Computed values

## BSe [P63/mmc]
r2SCAN+rVV10 results
polycrystalline P-wave velocity: 6.377 km s⁻¹
S-wave velocity of the polycrystalline material: 3.995 km s⁻¹
Debye temperature (elastic): 552.5 K

## Co3Ni2AgIn2 [R3m, No. 160], lattice parameters set to Pd3Ni2AgIn2 values
DFT (r2SCAN) results
net spin moment: 0.82 μ_B/atom

## Zr2Nb2Ta4SiGe3 [I4mm, No. 107], +1.6% strain applied along the [001] axis
DFT (r2SCAN) results
density of electronic states g(E) within roughly 0.4 eV on either side of the Fermi level: 0.391 states/eV per atom
strain energy: 4.352 meV per atom
uniaxial stress (tension positive): 4.963 GPa

## MgScSi6 [P4/mmm, No. 123]
DFT (r2SCAN) results
density of electronic states g(E) within roughly 0.2 eV on either side of the Fermi level: 0.335 states/eV per atom

## C8H18N4O6 [P21/c, No. 14], at a pressure of 1 GPa
N12 results
electron band mass: 5.06 m0

## RbCoBiCl6 [P312, No. 149], ISPIN = 1
DFT (LDA) results
remark: doubtful: it includes the strain energy of another functional's geometry
energy relative to the ferromagnetically initialized state: 344.6 meV per Co atom

## Ta2WMoN4 [P3m1, No. 156], at a pressure of 8 GPa
hybrid DFT (HSE06) results
calculated electronic band gap: 0.00 eV

## Ag9Cu3Sn4 [Pm, No. 6], -4.5% biaxial (010) strain at constant perpendicular cell length
DFT-PBEsol results
remark: doubtful
strain energy: 60.38 meV per atom

## Hf2TaW6 [C2/m]
hybrid DFT (HSE06) results
cell volume per atom: 17.0 Å³/atom

## C6H8As2 [P21/c]
rVV10 results
cell volume per atom: 10.8 Å³/atom

## BaZnPbGa2 [Imm2]
DFT (r2SCAN) results
density of electronic states g(E) within roughly 0.2 eV on either side of the Fermi level: 0.301 states/eV per atom
Hill-averaged shear modulus GH: 23.45 GPa
VRH Young's modulus: 60.22 GPa
ν (Hill average): 0.284
polycrystalline P-wave velocity: 3.271 km s⁻¹
S-wave velocity of the polycrystalline material: 1.796 km s⁻¹

## Pb2Ge3C [Cm, No. 8]
DFT (r2SCAN) results
formation energy: 0.55 eV/atom

## TiMoSe4 [Cm, No. 8]
PET-OMat-S (machine-learned potential) results
remark: doubtful: it includes the strain energy of another functional's geometry
formation energy: -0.77 eV/atom

## K2TaBr6 [Fm-3m, No. 225], (001) in-plane biaxial strain of -1.5%
DFT (r2SCAN) results
calculated density: 4.330 g cm⁻³
nearest-neighbor distance averaged over all atoms: 2.800 Å
min. Ta–1NN distance: 2.552 Å
longest Ta–X distance (X = first-shell neighbor): 2.569 Å
out-of-plane strain normal to (001): 1.632 %

## VCr2GaO6 [R3]
DFT (r2SCAN) results
remark: not the ground state
net spin moment: 0.80 μ_B/atom

## Cu3ZnAl2 [Imma, No. 74]
AM05 results
remark: doubtful: it includes the strain energy of another functional's geometry
formation energy: -0.19 eV/atom